First-principles data

According to PBEsol, a neutral native Si interstitial in Si₂Sn (space group P3m1, trigonal) (24-atom cell) has a maximum atomic displacement in the host lattice of 1.967 Å. According to PBEsol, a neutral Li interstitial in K4NaCl5 (space group C2/m) (30-atom cell) has a maximum atomic displacement in the host lattice of 0.408 Å.